Simulation summary

At the r²SCAN+U level, iron niobium oxide (FeNbO$_{4}$) [I4$_{1}$md, tetragonal] shows a weak magnetisation μ0M of 0 mT.

According to r²SCAN+U, FeO$_{3}$Tl [#62] has a weak magnetisation μ0M of 9.6 mT.